Q: What does GGA-PBEsol give for silver aluminum disulfide in P3m1 (under uniaxial strain of -1% in the [1-100] direction)?
A: The hole conductivity effective mass (directional harmonic mean) is 0.730 mₑ, the ΔE vs. the undeformed cell is 0.613 meV per atom and the uniaxial tensile stress (negative in compression) is -1.111 GPa.

Task: estimate the GGA-PBE result for hafnium disilicide in P6/mmm.
Answer: average DOS within approximately ±0.2 eV of the Fermi level 0.522 states/eV per atom and average vF 7.586 10⁵ m/s